Simulation summary

zinc oxide (ZnO), Li_Zn–Sn_Zn center, charge +1, atom: Li with 4 O at 1.91 to 2.07 Å, part of the defect; PBEsol ΔSCF on r²SCAN geometries (remark: such values missed their lab check, which had only other elements); core-level Li 1s binding-energy shift (relative to Li on Zn's site at charge -1): 0.98 eV